DFT results

Task: estimate the DD-PBE0 on HSE06 geometries result for N on C's site next to a vacancy of C in 4H-SiC in P63mc (4H polytype, charge 0, spin 1/2, on the hexagonal site of C and the quasi-cubic site of C, about Cs symmetry, nucleus: Si with 2 C at 2.01 Å and 3 Si at 2.37 to 2.63 Å, 2.63 Å from the atom with the most spin) (remark: the isotropic part lacks core polarization).
Answer: ²⁹Si isotropic hyperfine coupling constant 71.3 MHz and anisotropic ²⁹Si hyperfine constant b (A∥ = a + 2b) -8.05 MHz

Q: What does PBE0-D3(BJ) give for gaseous Al(guan)3 (guan: N,N'-diisopropyl-2-dimethylamidoguanidinato)?
A: The d<sub>min</sub>(Al-N), central atom to ligand is 1.977 Å, the longest Al–N coordination distance at the Al center is 2.047 Å, the intrinsic atomic orbital partial charge on the central aluminum is 1.06 e and the q<sub>Bader</sub>(Al), central atom is 2.52 e.

Q: What does r2SCAN+rVV10//rev-vdW-DF2 give for the reaction RhO(cod)* → RhO* + cod* on Rh(211) (cod: 1,5-cyclooctadiene) (remark: the same calculation in rev-vdW-DF2 missed its lab check; the slab's lower magnetic state isn't used)?
A: The transition-state energy relative to the adsorbed reactant is 0.62 eV.

Task: estimate the detailed balance with unit sticking on RPBE//rev-vdW-DF2 result for HCN adsorbed on the (010) surface of NiSi with mixed Ni/Si termination (lattice parameters b < a < c) (remark: the same calculation in rev-vdW-DF2 missed its lab check on binding energies).
Answer: log₁₀ of the desorption rate coefficient in s⁻¹ at 200 °C 4.8, log₁₀ of the desorption rate coefficient in s⁻¹ at 300 °C 6.9 and log₁₀ of the desorption rate coefficient in s⁻¹ at 400 °C 8.3

Task: estimate the optB88-vdW//rev-vdW-DF2 result for the decomposition of the MoBr adsorbate to Mo and Br adatoms on silicon-terminated tetragonal MoSi<sub>2</sub>(112) (remark: the same calculation in rev-vdW-DF2 missed its lab check).
Answer: transition-state energy relative to the adsorbed reactant 0.92 eV

Task: estimate the PBEsol result for the N adatom on the (0001) surface of Ru in P6<sub>3</sub>/mmc (fcc-hollow adsorption of N at the close-packed B ledge (triangular riser), binding to 2 Ru in the edge row and 1 in the terrace, line density 1/(8.1 Å), unreconstructed (01-19) vicinal face, terraces of mean width 10.5 Å bounded alternately by A and B ledges) (remark: not checked against measurements; on a coarse k-mesh; may be a saddle).
Answer: energy relative to the most stable step site 0.31 eV

Q: What does r2SCAN-D4//ωB97X-D3(BJ) give for the gas-phase dissociative ionization e⁻ + GaMe2(StBu) → GaMe2⁺ + StBu + 2 e⁻ (remark: not checked against measurements)?
A: The thermochemical reaction threshold ΔE(0 K) is 9.52 eV.

Q: What does HSE06 give for an interstitial O2 molecule in amorphous InGaZnO4 of low density (5.24 g/cm³) (mean over sites beside voids) (remark: a learned potential made the glass; not checked against measurements, and a related check on crystals missed)?
A: The defect correlation energy U_eff is -0.08 eV.

Task: estimate the transition-state theory on r2SCAN+rVV10 result for the reaction Si-Si + H2O → Si-OH + H-Si of one molecule with one Si-Si bond in hydrogenated amorphous silicon (a-Si:H) containing 10% hydrogen (H<sub>12</sub>Si<sub>108</sub> supercell) (at a 2.34 Å bond chosen as representative, where the Si under attack is bound to 4 Si and the departing Si to 4 Si, the latter's back bonds at 106°, 106° and 109° to the bond) (remark: not checked against measurements; a learned potential made the glass; other bonds change too; some cells of the glass have a lower form; the highest of 2 saddles; a higher saddle may lie on the way; no tunnelling or back reaction).
Answer: reaction rate per bond at 400 °C in equilibrium with a gas reservoir at 1 bar (log10 of the value in s⁻¹) -9.0 and reaction rate per bond at 900 °C in equilibrium with a gas reservoir at 1 bar (log10 of the value in s⁻¹) -2.8

Q: What does optB88-vdW//rev-vdW-DF2 give for an adlayer of cod on Al-terminated θ-CuAl2(001) (1.46 nm² cell, cod: 1,5-cyclooctadiene) (remark: not checked against measurements; the surface itself rearranges; a forced packing, past saturation)?
A: The average binding energy per adsorbate at 4.1 per nm², with negative meaning bound is -0.57 eV and the average binding energy per adsorbate at 4.8 per nm², with negative meaning bound is 0.63 eV.

Task: estimate the r2SCAN+rVV10 result for a gain peak (mostly the antisymmetric C-F stretch of CF bonded to C and two F; the lower in wavenumber of 2 such) in the infrared difference spectrum (after less before, reacting groups only, field normal to the surface, 20 cm-1 line width) of the step OH* + CF3COOH → O2CCF3* + H2O on hydroxylated (-111) surface of monoclinic HfO<sub>2</sub> with 2.3 terminal OH/nm² and 2.3 bridging OH/nm² (simulation cell of 1.3 nm²) (remark: such values missed their lab check in r2SCAN+rVV10; the product may have lower forms).
Answer: vibrational frequency in the harmonic approximation 1133 cm⁻¹

Q: What does ωB97M-V//PBE0-D3(BJ) give for the gas-phase reaction MoO(OiPr)4 → MoO(OiPr)3 + OiPr (remark: not checked against measurements)?
A: The bond dissociation enthalpy (BDE) at 298 K is 262.3 kJ/mol, the reaction Gibbs energy, Δ<sub>r</sub>G, at T = 298 K and p = 1 bar is 197 kJ/mol, the reaction Gibbs energy, Δ<sub>r</sub>G, at T = 500 K and p = 1 bar is 151 kJ/mol and the reaction Gibbs energy, Δ<sub>r</sub>G, at T = 700 K and p = 1 bar is 105 kJ/mol.

Q: What does PBE0-D3(BJ)/SMD//B3LYP-D4 give for the Si–O bond-breaking reaction of the SiO<sub>2</sub> model cluster Si(OH)<sub>2</sub>F-OSiH<sub>3</sub> with AcOH in water (3 added explicit waters, c(etchant) = 1 mol/L, along the associative path) (remark: this method missed its lab check; in ωB97M-V/SMD it lies below a neighboring minimum, so is no barrier from that side)?
A: The free energy of activation from the separated reactants to the first transition state at 25 °C (Si–O bond formation with 2 hydrogen transfers) is 38.5 kJ/mol and the relative Gibbs energy of TS2 (hydrogen transfer, 25 °C, separated reactants as zero) is 64.4 kJ/mol.

Q: What does r2SCAN molecular dynamics give for the recoil ejection of Cl from the surface of initially bare Cu(110), then modified (added Cl: 8.4 per nm²) (kick along the outward normal to the Cl atom, which has 2 Cl-Cu bonds to the surface and is outermost, 0.72 nm² cell at 0 K, one trajectory after a recoil of 4.011 eV)?
A: The displacement of Cl along the outward surface normal after 13.13 fs is 0.58 Å, the displacement of Cl along the outward surface normal after 24.88 fs is 1.03 Å, the displacement of Cl along the outward surface normal after 42.28 fs is 1.56 Å and the displacement of Cl along the outward surface normal after 64.49 fs is 2.08 Å.

Q: What does r2SCAN+rVV10 give for the reaction GaH(g) → GaH* (adsorption of a growth species) on clean AlN(11-20) slab (simulation cell of area 1.07 nm²) (remark: its k-points omit Γ, so the gap may be too wide)?
A: The highest occupied level of the slab (before adsorption, relative to vacuum) is -6.07 eV, the lowest unoccupied level of the slab (before adsorption, relative to vacuum) is -2.03 eV, the highest occupied level of the slab (with the molecule adsorbed, relative to vacuum) is -5.54 eV and the lowest unoccupied level of the slab (with the molecule adsorbed, relative to vacuum) is -2.79 eV.

Q: What does r2SCAN+rVV10 give for one H2 molecule in C<sub>96</sub>H<sub>54</sub> model of a-C:H at 36 at% H (at one cell's bottleneck, in a ring of 23 C atoms, centred 1.64 Å from the nearest atom of the undisturbed glass, closest contact H to H 1.73 Å, at the transition state) (remark: the glass is a bond-switching model)?
A: The ω<sub>harm</sub> of the guest (highest mode, fixed host) is 4450 cm⁻¹, the rigid-host harmonic frequency ω of guest mode 2 (in descending order of frequency) is 860 cm⁻¹, the 3rd highest guest harmonic frequency in the frozen-host approximation is 640 cm⁻¹, the 4th highest harmonic normal-mode frequency of the gas species with the glass network fixed is 440 cm⁻¹ and the 5th highest harmonic normal-mode frequency of the gas species with the glass network fixed is 400 cm⁻¹.

Q: What does transition-state theory with Eckart tunneling on PW6B95-D3(BJ)//ωB97X-D3(BJ) give for the gas-phase protolysis Ru(dmpd)2 + HCl → Ru(dmpd)Cl + Hdmpd (Hdmpd: 2,4-dimethyl-1,3-pentadiene, dmpd: 2,4-dimethylpentadienyl) (remark: the same calculation in ωB97M-V missed its lab check on rates)?
A: The log10 of the high-pressure-limit rate constant (cm³ molecule⁻¹ s⁻¹) at 100 °C is -18.7, the log10 of the high-pressure-limit rate constant (cm³ molecule⁻¹ s⁻¹) at 200 °C is -17.6, the log10 of the high-pressure-limit rate constant (cm³ molecule⁻¹ s⁻¹) at 300 °C is -16.8 and the log10 of the high-pressure-limit rate constant (cm³ molecule⁻¹ s⁻¹) at 400 °C is -16.3.

Q: What does B3LYP-D4/C-PCM with 12 explicit outer waters give for Fe(C<sub>4</sub>H<sub>4</sub>O<sub>6</sub>)(H<sub>2</sub>O)<sub>4</sub>⁺ (aq) (octahedral, sextet, ligand bound by 1 alcohol O and 1 carboxyl O, protonated at alcohol O and carboxyl O; ligand, in any protonation state: L-tartrate)?
A: The mean bond length from Fe to the ligand's alcohol O is 1.898 Å, the mean length of the Fe–O bonds to the ligand's carboxyl donors is 2.026 Å, the mean iron–oxygen distance for inner-sphere water ligands is 2.089 Å, the number of solute–outer water hydrogen bonds with the solute as donor is 8 and the number of solute–outer water hydrogen bonds with the solute as acceptor is 4.

Q: What does rev-vdW-DF2 give for Mo(CO)5 adsorbed on Mo(111) (remark: some starts fell apart, so it may be short-lived)?
A: The nearest-neighbour distance from adsorbate Mo to surface Mo is 2.77 Å, the smallest bond length between C of the adsorbate and Mo of the surface is 2.01 Å, the smallest bond length between O of the adsorbate and Mo of the surface is 2.16 Å, the longest intra-adsorbate Mo-C bond length is 2.55 Å and the longest intra-adsorbate C-O bond length is 1.32 Å.

Task: estimate the scalar-relativistic LDA result for an isolated pair of neutral Be and K atoms (lowest electronic state found, relative to the separate atoms) (remark: not checked against measurements).
Answer: interatomic potential at 1.3 Å 9.662 eV, interatomic potential at 1.4 Å 7.211 eV, interatomic potential at 1.5 Å 5.569 eV, interatomic potential at 1.6 Å 4.395 eV, interatomic potential at 1.8 Å 2.761 eV and interatomic potential at 2 Å 1.653 eV

Q: What does PBE0-D3(BJ)/SMD//B3LYP-D4 with no outer waters give for [Fe(H<sub>2</sub>O)<sub>6</sub>]^3+ + C<sub>4</sub>H<sub>4</sub>NO<sub>2</sub>^- <=> [Fe(C<sub>4</sub>H<sub>5</sub>NO<sub>2</sub>)(OH)(H<sub>2</sub>O)<sub>4</sub>]^2+ + H<sub>2</sub>O (aqueous) (ligand, in any protonation state: succinimidate) (remark: the same calculation in ωB97M-V/SMD missed its lab check; the method's mean absolute error on like measurements is 8.8 log units)?
A: The log10 of the complex formation constant at 25 °C is 19.8.

Q: What does HISS give for near-interface V_O, SiO<sub>2</sub> on the polar faces of GaN (0.7 Å into the amorphous SiO2 from interface 1, the Ga face, (0001), of GaN against SiO2, total charge 0, reaction: the O vacancy + H2 → 2 H on its cations) (remark: one path at one site in one model; not checked against measurements)?
A: The forward activation energy is 0.47 eV, the reverse reaction barrier is 1.94 eV and the reaction energy is -1.47 eV.

Q: What does rev-vdW-DF2 give for Al(CH<sub>3</sub>CH(CH<sub>2</sub>)CH<sub>3</sub>)Cl<sub>2</sub>/Al<sub>3</sub>Sc(111) (Al/Sc-terminated) (remark: this method missed its lab check on binding energies)?
A: The harmonic-oscillator adsorption free energy at 10 Pa, 200 °C is -0.54 eV, the harmonic-oscillator adsorption free energy at 10 Pa, 300 °C is -0.27 eV and the harmonic-oscillator adsorption free energy at 10 Pa, 400 °C is 0.01 eV.

Task: estimate the r2SCAN+rVV10 result for the etch step *Sr + *OH + HCl(g) → *Sr-Cl + H2O(g) (HCl turning OH into H2O, with its Cl going to Sr; once the site has reacted with 1 HCl) on clean SrO-terminated (001) surface of tetragonal SrTiO<sub>3</sub> (cell area 1.21 nm²) (remark: not checked against measurements).
Answer: reactant adsorption energy before reaction (negative means binding) -0.71 eV, overall reaction energy, separated reactants to separated products -0.93 eV, reaction energy to the adsorbed products, referenced to the separated reactants, excluding desorption -2.03 eV and desorption energy of the product molecule 1.10 eV

Task: estimate the r2SCAN+rVV10 result for pseudomorphic Ag on Al(111).
Answer: in-plane biaxial strain relative to the film's own bulk fcc (111) (positive = tensile) -2.1 %

Task: estimate the r2SCAN+rVV10 result for a slab model of the tetragonal ZrO<sub>2</sub> (101) surface (P42/nmc, free-standing, 5 cation layers) (clean (2×1) slab, indexed to a 3.6 Å × 3.6 Å × 5.2 Å cell) (remark: not checked against measurements; the k-mesh can miss a band edge).
Answer: χ (bulk CBM, two-surface average) 2.99 eV

Task: estimate the rev-vdW-DF2 result for Si<sub>2</sub> on the Al-terminated (110) surface of Al<sub>3</sub>Ti.
Answer: smallest bond length between Si of the adsorbate and Al of the surface 2.51 Å, smallest bond length between Si of the adsorbate and Ti of the surface 2.73 Å and Si–Si bond length in the adsorbate 2.42 Å

Q: What does ωB97X-D3(BJ) give for gaseous ZnCl(NMe2)⁻ (doublet, anion of: chloro(dimethylamido)zinc)?
A: The zero point energy (ZPE) is 2.207 eV.

Q: What does ωB97M-V//ωB97X-D3(BJ) give for the gas-phase dissociative electron attachment e⁻ + ZrCpCl → ZrCl + Cp⁻ (remark: not checked against measurements; a ground state's spin is unsure)?
A: The thermochemical reaction threshold ΔE(0 K) is 3.20 eV.

Task: estimate the transition-state theory on HSE06//r2SCAN+rVV10 with r2SCAN+rVV10's prefactor result for an isolated In adatom on single-layer MoS<sub>2</sub> (remark: the same calculation in r2SCAN+rVV10 missed its lab check on barriers).
Answer: per-path rate constant for hopping in the lowest-barrier direction at 25 °C 1.3e+10 s⁻¹ and per-path rate constant for hopping in the lowest-barrier direction at 100 °C 3.5e+10 s⁻¹

Task: estimate the HSE06 result for AgAuZn<sub>2</sub> in Fm-3m (r2SCAN-relaxed structure).
Answer: mean Fermi velocity v<sub>F</sub> 16.7 ×10⁵ m/s

Task: estimate the LDA result for zinc-doped TiO<sub>2</sub> anatase (1 Zn in place of titanium and 1 vacant oxygen site in 8 formula units) (most stable arrangement identified, unstressed, Cm (No. 8), ideal anatase frame with a ≤ b, mechanically clamped monodomain at 0 K) (remark: the same calculation in r2SCAN+rVV10 missed its lab check; the cell is polar, so this may be a frozen ferroelectric's response).
Answer: large-signal ε<sub>r</sub> (E ∥ b, ±1 MV/cm) 56.2, induced polarization along b at 1 MV/cm (stiffer sense) 4.54 μC/cm², W<sub>st</sub> (1 MV/cm, E ∥ b, stiffer sense) 2.10 J/cm³, P<sub>ind</sub> along b at 1 MV/cm (softer field polarity) 5.24 μC/cm² and energy stored per unit volume in a 1 MV/cm field along the softer of the ±b directions 2.48 J/cm³